Simulation summary

| formula | system | theory | total spin population on the Al atoms [electrons] | total spin population on the Cl atoms [electrons] | total spin population on the O atoms [electrons] |
|---|---|---|---|---|---|
| sapphire (Al2O3) | complex of a Cl-on-O substitution and the Al vacancy (Cl_O–V_Al), charge -1, spin 1/2, about C1 symmetry | HSE06 hybrid DFT | -0.01 | 0.06 | 0.95 |